DFT results

| Formula | Space group | System | Method | Remark | Result | measured |
|---|---|---|---|---|---|---|
| As | Cmce | at 2 GPa | PBE+D3(BJ) | - | average DOS within approximately ±0.4 eV of the Fermi level 0.148 states/eV per atom | - |
| HfVN2 | P-6m2 | +2.4% biaxial strain in the (0001) plane, other dimensions held | PET-OMat-S (machine-learned potential) | - | lowest zone-center optical phonon frequency (negative if imaginary) 140.7 cm⁻¹ | - |
| CuSr2O2Br | #166 | - | PBEsol | without LO-TO splitting | ω_max(Γ) 645 cm⁻¹ | - |
| CdAl2SnO6 | P-3m1 | - | LDA | without LO-TO splitting | ω_max(Γ) 839 cm⁻¹ | - |
| elpasolite (dipotassium sodium aluminum hexafluoride) | - | +3% isotropic strain within the (110) plane | HSE06@PBE | - | calculated VBM–CBM gap 9.09 eV | - |
| NiAs-type PbPt | - | fixed PtSn cell | r2SCAN | - | average DOS within approximately ±0.2 eV of the Fermi level 0.408 states/eV per atom; mean Fermi velocity ⟨v_F⟩ 9.183 10⁵ m/s | - |
| rock-salt europous oxide | - | +1% strain along [111], no Poisson relaxation | LAK | - | mean Fermi velocity ⟨v_F⟩ 1.350 10⁵ m/s; largest atomic spin magnetic moment 6.476 μ_B; strain energy 0.627 meV per atom; uniaxial stress σ (positive in tension) 1.748 GPa | unstrained EuO (rock salt, Fm-3m): ordered moment = 6.9 μB (for Eu) |
| intermetallic AgCuAl2 | #10 | -2.4% isotropic strain within the (001) plane | PET-OMAD-S (machine-learned potential) | - | lowest zone-center optical phonon frequency (negative if imaginary) 95.04 cm⁻¹ | - |
| lanthanum niobium oxide (La3NbO7) | #63 | (001) in-plane biaxial strain of -3.6%, no out-of-plane cell relaxation | PBEsol | - | strain energy 41.49 meV per atom; average of the two in-plane principal stresses (tension taken as positive) -13.62 GPa | - |
| RuCo2NiSi8 | Pmmm | -0.75% biaxial strain in the (001) plane | GFN1-xTB (tight binding) | - | cell volume per atom 14.5 A^3/atom | - |
| TaSiC2 | P3m1 | - | PET-OMat-S (machine-learned potential) | - | Hill shear modulus 82.95 GPa; polycrystalline Young's modulus (Hill) 217.4 GPa; single-crystal elastic constant C11 336.1 GPa; single-crystal elastic constant C12 103.2 GPa; single-crystal elastic constant C13 110.5 GPa; single-crystal elastic constant C33 409.7 GPa | - |
| ordered MoS1.5Se0.5 | #12 | +0.8% isotropic strain within the (100) plane | PBE+D3(BJ) | - | longest S–X distance (X = first-shell neighbor) 2.410 Å; ε_zz (z normal to the (100) plane) -0.291 % | - |
| VSe2 (vanadium(IV) selenide) | - | isolated sheet, fixed VS2 cell | PBE | - | average distance from each atom to its closest neighbor 2.465 Å; out-of-plane distance between the outermost atoms 3.288 Å; average distance from the Se site to its 3 nearest neighbors 2.465 Å | - |
| CsSb4F13 | #82 | - | PBE+D3(BJ) | - | CBM effective mass 1.79 m₀ | - |
| ordered PtGe0.5Si0.5 | #14 | - | LDA | - | average DOS within approximately ±0.4 eV of the Fermi level 0.286 states/eV per atom | - |
| zinc lead oxide (ZnPbO2) | - | isolated sheet | LDA | doubtful | valence band maximum below the vacuum level 4.19 eV | - |